compound & symmetry & system & theory & remark & result \\
\hline
Al$_2$Mg$_6$Sr & P4/mmm, #123 & biaxially strained by +1.5% in the (001) plane & PET-OMAD-S (machine-learned potential) & - & volume 24 Å³ per atom \\
RuCr$_3$Ta$_2$ & R$\bar{3}$m, #166 & - & PET-OMat-S (machine-learned potential) & - & volume 14 Å³ per atom \\
GaAlPd$_2$Mg$_6$ & Pmm2, #25 & +1% [010] uniaxial strain & SevenNet-0 (machine-learned potential) & doubtful: it relaxed to a cell whose proportions differ from the given one's by over 8% & energy relative to the unstrained cell 0.238 meV/atom; uniaxial stress, positive in tension 0.356 GPa \\
Cr$_2$Mo$_3$ & P4/mmm, #123 & +2.4% axial strain along [001] at fixed cross-section & LAK & - & density of states within about 0.2 eV of the Fermi level 0.520 states/eV per atom \\
CrTi$_2$CN$_2$ & Fmm2, #42 & external pressure of 12 GPa & MS-B86bl & - & net moment 0.0 μB per atom \\
PdAgPt$_4$Si$_2$ & Cm, #8 & - & OFR2 & doubtful: it includes the strain energy of another functional's geometry & energy of formation -0.4 eV per atom \\
Hf$_3$Si$_3$N$_8$ & R3, #146 & ε$_{biax}$ = +4.5% in the (0001) plane, all other strains zero & AM05 & - & mean electron mass 2.15 electron masses \\
Al$_2$PtLa & P2$_1$/m, #11 & cell parameters taken from LaPtSn$_2$ & WC & - & density of states within about 0.2 eV of the Fermi level 0.853 states/eV per atom \\
TiPt3Li2 & Cmmm & - & PBEsol & - & elastic Debye temperature 309.8 K \\
AlIr$_3$La$_2$Si$_4$ & P$\bar{4}$m2, #115 & external pressure of 1.5 GPa & r2SCAN & - & density of states within about 0.2 eV of the Fermi level 0.590 states/eV per atom \\
Bi$_2$PbSr & P4/mmm, #123 & - & PET-OMAD-S (machine-learned potential) & - & shear modulus (Hill average) 15.27 GPa; Young's modulus (Hill average) 40.84 GPa; elastic constant C11 54.28 GPa; elastic constant C12 37.32 GPa; elastic constant C13 34.27 GPa; elastic constant C33 56.42 GPa \\
BiSbS$_4$ & P$\bar{1}$, #2 & - & PET-OMAD-S+D3(BJ) (machine-learned potential) & - & energy relative to the Cm order 3.578 meV/atom \\
MoWVSe$_6$ & P3m1, #156 & cell parameters taken from NbWMoSe$_6$ & rVV10 & - & net moment 0.1 μB per atom \\
Al$_2$MnGe & Cmcm, #63 & ferromagnetic (001) sheets with alternating magnetization & LDA & - & net moment 0.0 μB per atom \\
Al$_6$Cr$_6$Mn & Immm, #71 & cell parameters taken from MnCr$_6$Ga$_6$ & r2SCAN & - & mean distance to the nearest neighbour 2.532 Å; mean distance from the Al site to its first shell of neighbours 2.703 Å \\
GaBa$_2$SbO$_6$ & Fm$\bar{3}$m, #225 & - & PET-MAD-S 1.6 (machine-learned potential) & - & lowest optical phonon at the zone centre (negative if imaginary) 132.4 cm⁻¹ \\